Computed values

* α-cristobalite SiO2(101) with 4.9 single silanols per nm², surface O atom (bonded to H and Si, and to Hf of the adsorbate; 0.1 Å below the adsorbate-free surface's top heavy atom) beside the adsorbed product of the step La-O-H* + HfCl4 → La-O-HfCl3* + HCl (earlier: LaCp3 binds at O-H and loses Cp as CpH, then H2O replaces the grafted group's Cp with OH, releasing CpH (twice)), coverage 0.61 per nm²: r2SCAN+rVV10 (remark: the product may have lower forms) bond length O-H 0.97 Å, bond length O-Si 1.67 Å, bond length O-Hf (to the adsorbate) 2.35 Å